Computed values

With PBEsol on HSE06 geometries, we obtain for a Zr interstitial in silicon (charge +2, spin 1, about C3v symmetry, nucleus: Si with 4 Si at 2.33 to 2.36 Å, 4.85 Å from the atom with the most spin, mean of 3 alike) a Voronoi atomic spin population ρ of 0.015 electrons.